First-principles data

Calculations on a free-standing HfO₂ slab (parent phase: polar orthorhombic Pca21, orientation: (001), cation layers: 6) (polar axis [001], substitutions of 2 Cl for one O, 1 per side per 26 Å², surfaces named by the polarization before relaxation) with HSE06 on r²SCAN+rVV10 geometries (remark: not checked against measurements; the film left that phase as it relaxed, and what it became depends on the search; the k-mesh can miss a band edge) yield an ionization potential E_vac − E_VBM at the positively polarized surface of 8.54 eV, an IE of the P⁻ face of 8.66 eV, an electron affinity χ of the positively poled surface of 3.53 eV, an E_vac − E_CBM at the negative polar face of 3.65 eV and a calculated band gap (counting any surface states) of 5.0 eV.